Computed values

dinickel silicide (I4/mmm, tetragonal) (on the lattice of Pt2Si) was studied in DFT-PBEsol, where its density of states within about 0.2 eV of the Fermi energy equals 0.661 states/eV per atom, its Fermi velocity averaged over the Fermi surface equals 4.712 10⁵ m/s and its largest local magnetic moment (spin contribution) equals 0.000 Bohr magnetons. Within PBE+U, cobalt(II) aluminate spinel (+3.6% biaxial strain in the (001) plane) is found to have a magnetization M of 0.00 Bohr magnetons per atom. VSn2Se6 (P-3m1) was studied in r2SCAN+rVV10, where its density of states within about 0.2 eV of the Fermi energy equals 0.334 states/eV per atom, its spin polarisation in the vicinity of the Fermi level equals 69.29 % and its largest local magnetic moment (spin contribution) equals 1.658 Bohr magnetons. Ba2ZrTiO6 (P4/mmm, tetragonal) (+1% biaxial strain in the (110) plane) was studied in PET-OMat-S+D3(BJ) (machine-learned potential), where its energy relative to the unstrained structure equals 2.818 meV per atom and its mean in-plane stress (negative in compression) equals 3.167 GPa.